DFT results

| compound | symmetry | system | expt. | theory | remark | result |
|---|---|---|---|---|---|---|
| free-standing Hf0.5Zr0.5O2 slab (parent phase: antipolar orthorhombic Pbca, orientation: (011), cation layers: 8) | - | Miller indices referred to a 10.0 × 5.2 × 5.1 Å cell, alternating Hf and Zr planes, 3 H2O adsorbed per 73 Å² cell on each surface | - | LDA on r2SCAN+rVV10 geometries | the same calculation in r2SCAN+rVV10 missed its lab check | surface energy σ (mean of both faces, relative to the crystal and free H2O at 0 K) 0.50 J/m²; binding energy per adsorbed H2O relative to the pristine film (negative for favorable binding) -2.240 eV |
| a free-standing (010) film of 6 cation layers cut from polar orthorhombic (Pmn21) HfO2 | - | indexed on a 3.4 × 5.1 × 3.8 Å cell, with 2 H2O taken up on each face per 26 Å² cell | - | r2SCAN+rVV10 | this method missed its lab check | surface energy σ (mean of both faces, relative to the crystal and free H2O at 0 K) 0.06 J/m²; binding energy per adsorbed H2O relative to the pristine film (negative for favorable binding) -1.012 eV |
| Ni | Fm-3m | (335) surface, unreconstructed, vicinal to (111) | Ni (Fm-3m): mean surface energy 1.86 J/m² (in ultra high vacuum or helium) | r2SCAN+rVV10 on rescaled PBEsol geometries | not checked against measurements | surface energy σ 2.73 J/m² |
| free-standing ZrO2 slab (parent phase: antipolar orthorhombic Pbca, orientation: (100), cation layers: 6) | - | ε∥ = -1.5% (biaxial), both faces clean, (hkl) in the 10.1 × 5.3 × 5.1 Å setting | - | HSE06 on r2SCAN+rVV10 geometries | not checked against measurements; it may have no barrier to the lower form; only metastable | surface energy σ (mean of both faces, relative to the equally strained crystal) 1.83 J/m²; excess energy over the strain-free bulk monoclinic polymorph (P21/c) 566.1 meV per cation; absolute difference in E_vac between the top and bottom surfaces 0.00 eV |
| cubic Co (cobalt metal) | Fm-3m | (1 0 0) face, non-reconstructed | Co (Fm-3m): mean surface energy 1.95 J/m² (solid-vapour, near melting point) | r2SCAN+rVV10 on rescaled PBEsol geometries | not checked against measurements | surface energy σ 2.77 J/m² |